DFT (PBEsol) gives Cu2TiCaGe in I-4m2 a bulk modulus of 92 GPa. PBEsol+D3(BJ)-ATM gives Cs2SnCl4IBr in I4mm a bulk modulus of 16 GPa. PET-OMAD-S (machine-learned potential) predicts that TaSiBi in P4/nmm has a bulk modulus of 121 GPa. DFT (PBEsol) predicts that CuBS2 in I-42d has a bulk modulus of 127 GPa. DFT (PBEsol) gives Na2InGaSe4 in I-42m a bulk modulus of 35 GPa. DFT (PBEsol) predicts that Al3FeTaZr in R3m has a bulk modulus of 146 GPa. PET-OMat-S+D3(BJ) (machine-learned potential) gives LiGaGeSeS3 in P1 a bulk modulus of 32 GPa. DFT (PBEsol) gives AlIrRuZr in F-43m a bulk modulus of 224 GPa. DFT-LDA gives SrLiNaSiO4 in I-4 a bulk modulus of 100 GPa. rev-vdW-DF2 gives Sr2SCl2 in R-3m a bulk modulus of 21 GPa. MACE-MPA-0+D3(BJ) (machine-learned potential) gives AlCdAsO in Pca21 a bulk modulus of 82 GPa. DFT-LDA gives AlVO4 in Cmcm a bulk modulus of 120 GPa. rigid-ion Morse (force field) gives Ba3MgO4 in R-3c a bulk modulus of 59 GPa. DFT (PBEsol) gives Sn4CdSe5 in I4/m a bulk modulus of 55 GPa. DFT (PBEsol) predicts that Ge4SnC3 in P3m1 has a bulk modulus of 111 GPa. r2SCAN meta-GGA gives Al5Mo in P6322 a bulk modulus of 134 GPa. PET-OMat-S (machine-learned potential) gives ZnPt2Rh in Cmmm a bulk modulus of 207 GPa. DFT (PBEsol) predicts that BiMgRbCl6 in P312 has a bulk modulus of 15 GPa. HSE06 hybrid DFT gives Zn2Au2YMg in P-3m1 a bulk modulus of 84 GPa. rVV10 gives Zn3Pb3Te5Se in Cm a bulk modulus of 24 GPa. DFT (PBEsol) gives Y3Sb2S in P-3m1 a bulk modulus of 74 GPa. r2SCAN meta-GGA predicts that Al2CaAs2 in R-3m has a bulk modulus of 64 GPa. DFT (PBEsol) gives CuPtZr4 in I422 a bulk modulus of 136 GPa. HSE06 hybrid DFT gives PtPdH6 in R-3 a bulk modulus of 27 GPa. In the lab, SrO (Fm-3m) shows a bulk modulus of 87.3 GPa (298 K, adiabatic). DFT-LDA predicts that rock-salt SrO in Fm-3m has a bulk modulus of 105 GPa. SevenNet-l3i5 (machine-learned potential) gives In3RuFe2 in P4/mmm a bulk modulus of 112 GPa. DFT (PBEsol) predicts that InCd3Rh2 in Fmmm has a bulk modulus of 107 GPa. DFT (PBEsol) gives NbSnK2O6 in Fm-3m a bulk modulus of 157 GPa. DFT (PBEsol) gives Y4PdZn2Al in R-3m a bulk modulus of 74 GPa. HSE06 hybrid DFT predicts that Zn2Pt4ScYSr2 in C222 has a bulk modulus of 82 GPa. DFT (PBEsol) predicts that Al3W3Nb2TaTi3 in Imm2 has a bulk modulus of 186 GPa. DFT (PBEsol) gives Cu8Ag in I4/mmm a bulk modulus of 161 GPa.